{"formula": "Cu3TeS3Cl", "sg": "R3m", "case": "-0.5% biaxial strain in the (11-20) plane", "xc": "PW91", "remark": "doubtful", "orientationally averaged effective hole mass (harmonic average) [m₀]": 0.912}